DFT results

When a wurtzite Al0.67Sc0.33N(0001) capacitor with short-circuited Mo(110) electrodes (8 cation planes thick, ordered alloy with zigzag chains of the rarer cation, bcc Mo strained to fit the film, single domain, with 1/3 O added for each outermost cation at its top interface, polarized away from the top interface, planes counted from the interface that the polarization points away from) is calculated with r2SCAN+rVV10 (remark: not checked against measurements; an interface reacted), the density of states at the Fermi level in cation plane 1 is 0.026 per eV per cation, the density of states at the Fermi level in cation plane 2 is 0.0027 per eV per cation, the density of states at the Fermi level in cation plane 3 is 0.00029 per eV per cation, the density of states at the Fermi level in cation plane 4 is 7.5e-05 per eV per cation, the density of states at the Fermi level in cation plane 5 is 0.00027 per eV per cation and the density of states at the Fermi level in cation plane 6 is 0.0014 per eV per cation. When a ferroelectric o-phase (Pca21) Hf0.5Zr0.5O2 (001) layer between two grounded Ta-terminated TaN (111) contacts (8 cation planes thick, ordered alloy, rock-salt TaN strained to fit the film, abrupt single-domain model, polarization counted from cubic fluorite, with 1/2 O added for each outermost cation at its top interface, polarized away from the top interface, planes counted from the interface that the polarization points away from) is calculated with r2SCAN+rVV10 (remark: not checked against measurements; an electrode reconstructed), the density of states at the Fermi level in cation plane 1 is 0.077 per eV per cation, the density of states at the Fermi level in cation plane 2 is 0.0061 per eV per cation, the density of states at the Fermi level in cation plane 3 is 0.00038 per eV per cation, the density of states at the Fermi level in cation plane 4 is 3.7e-05 per eV per cation, the density of states at the Fermi level in cation plane 5 is 5.1e-05 per eV per cation and the density of states at the Fermi level in cation plane 6 is 0.00070 per eV per cation. When a ferroelectric o-phase (Pca21) ZrO2 (001) layer between two grounded Ti-terminated TiN (111) contacts (8 cation planes thick, rock-salt TiN strained to fit the film, abrupt single-domain model, polarization counted from cubic fluorite, with 1/2 O removed and 1/2 N added for each outermost cation at its top interface, polarized toward the top interface, planes counted from the interface that the polarization points away from) is calculated with r2SCAN+rVV10 (remark: not checked against measurements), the density of states at the Fermi level in cation plane 1 is 0.25 per eV per cation, the density of states at the Fermi level in cation plane 2 is 0.021 per eV per cation, the density of states at the Fermi level in cation plane 3 is 0.0032 per eV per cation, the density of states at the Fermi level in cation plane 4 is 0.0023 per eV per cation, the density of states at the Fermi level in cation plane 5 is 0.010 per eV per cation and the density of states at the Fermi level in cation plane 6 is 0.10 per eV per cation.